1. monoclinic As2La4NbTe (P2/m): HSE12 (remark: doubtful: the run may have ended in a false, metastable or unconverged electronic or spin state) electronic DOS in a window of about ±0.2 eV centered on the Fermi energy 0.429 states/eV per atom
2. HP1-SiS2 (P21/c), +1.2% shear strain between [010] and [100]: TASK directional harmonic mean hole mass ⟨1/m_h*⟩⁻¹ 1.954 m0
3. trigonal S5Se2TeZr4 (P3m1): DFT (LDA) calculated band gap E_g 0.0 eV
4. La2CuP2O (C2/m), -0.5% biaxial strain in the (001) plane: SOGGA electronic DOS in a window of about ±0.4 eV centered on the Fermi energy 0.157 states/eV per atom
5. rhombohedral CoCrO6Sc2 (R-3): SevenNet-l3i5 (machine-learned potential) G_H 59.91 GPa, VRH-averaged elastic modulus E 154.3 GPa, stiffness matrix element C11 259.4 GPa, stiffness matrix element C12 126.5 GPa, stiffness matrix element C13 64.65 GPa, stiffness matrix element C33 140.1 GPa
6. trigonal Lu6O6S2Se (P-31m): DFT-r2SCAN calculated lowest direct bandgap 3.202 eV
7. Ba3Cr2O8 (R-3m), +2.25% biaxial strain in the (10-10) plane: DFT (LDA) magnetization M 0.2 μ_B/atom
8. tetragonal Al4Ga2P3Sb3 (P-4m2), -3.6% biaxial strain parallel to (001), zero out-of-plane strain: TASK CBM effective mass 0.26 m0